Computed values

Within r2SCAN, K3PbIrO6 in R-3c is found to have a computed least direct gap of 0.72 eV and a computed band gap with spin-orbit coupling of 0.46 eV.

RhCdCsBr₆ in P312 was studied in r²SCAN+rVV10, where its field gradient Vzz (Cs) equals -6.94 ×10²¹ V/m², its field gradient's asymmetry (Cs) equals 0.00, its quadrupole coupling size (Cs) equals 0.576 MHz, its highest NQR line (Cs) equals 0.123 MHz, its field gradient Vzz (Cd) equals 2.52 ×10²¹ V/m² and its field gradient's asymmetry (Cd) equals 0.00.

AuNi₂Y₂ in Cmmm was studied in r2SCAN, where its interband ε2 (0.5 eV) equals 52, its interband ε2 (0.75 eV) equals 32, its interband ε2 (1 eV) equals 28, its interband ε2 (1.25 eV) equals 23, its interband ε2 (1.5 eV) equals 21 and its interband ε2 (2 eV) equals 17.

Within r²SCAN shifted to the HSE06 gap, Ra2SrUO6 in P21/c is found to have an onset of direct absorption at 1 per μm of 4.76 eV, a computed onset above band gap of 0.60 eV, an onset of direct absorption at 10 per μm of 5.14 eV, a direct absorption at 589 nm of 0.00 per μm and an efficiency of an ideal solar cell 0.5 μm thick by direct absorption of 0.0 %.

Zn₈HfSc₂ in C2/m was studied in r2SCAN, where its field gradient Vzz (Sc) equals 1.35 ×10²¹ V/m², its field gradient's asymmetry (Sc) equals 0.79, its quadrupole coupling size (Sc) equals 7.18 MHz, its highest NQR line (Sc) equals 1.43 MHz, its field gradient Vzz (Hf) equals 17.5 ×10²¹ V/m² and its field gradient's asymmetry (Hf) equals 0.52.

Within r²SCAN+U, CoCa₂SrF₈ in P2/m is found to have an elastic constant (C11) of 119 GPa, an elastic constant (C12) of 71.8 GPa, an elastic constant (C13) of 54.8 GPa, an elastic constant (C22) of 148 GPa, an elastic constant (C23) of 55.0 GPa and an elastic constant (C33) of 176 GPa.

Within r2SCAN, Zr2MnRh in P4/mmm is found to have a site moments (Zr) of -0.41 μB, a site moments (Mn) of 3.33 μB and a site moments (Rh) of -0.04 μB.

Within r2SCAN, In8Ga2Bi in C2/m is found to have a plasma frequency of 6.57 eV, a rms Fermi velocity of 9.94 ×10⁵ m/s, a resistivity times mean free path of 12.1 ×10⁻¹⁶ Ω m², a lowest plasma frequency of 6.39 eV, a highest plasma frequency of 6.82 eV and a resistivity times mean free path along best axis of 11.3 ×10⁻¹⁶ Ω m².

Within r²SCAN+rVV10, La₃Ca₂Sb₃ in P6₃/mcm is found to have a nearest neighbours (La–Sb) of 3.21 Å and a nearest neighbours (Ca–Sb) of 3.33 Å.

RuCrY₂O₇ in Imma was studied in r²SCAN+U, where its spin polarisation at Fermi level equals 100 %.

Pt₂Ca₃Sb₃ in Cmcm was studied in r2SCAN, where its electrons per atom (filled shells, Pt 5d) equals 9.3, its band centre from the Fermi level (filled shells, Pt 5d) equals -3.44 eV, its electrons per atom (filled shells, Sb 5s) equals 1.7, its band centre from the Fermi level (filled shells, Sb 5s) equals -9.91 eV, its electrons per atom (filled shells, Sb 5p) equals 4.1 and its band centre from the Fermi level (filled shells, Sb 5p) equals -3.30 eV.

Sn₃PdCa in I4mm was studied in r2SCAN, where its absorption of a small sphere in water (400 to 700 nm) equals 12 μm²/μm³ and its absorption of a small sphere in water (700 to 1350 nm) equals 5.0 μm²/μm³.